Computed values

HSE06-D3(BJ)//r²SCAN+rVV10 with a CCSD(T) cluster correction run on (101) α-cristobalite SiO2 bearing 4.9 OCH3 groups per nm², etch step (*O)3Si(OCH3) + HCl(g) → (*O)3SiCl + CH3OH(g) (HCl replacing OCH3), 1.63 nm² surface cell (remark: not checked against measurements) finished: pre-reaction adsorption energy (negative = favorable) = -0.28 eV, reaction energy from separated reactants to separated products = 0.36 eV, reaction energy ΔEr (free reactants to adsorbed products, desorption excluded) = 0.01 eV, desorption energy of the gas-phase product = 0.35 eV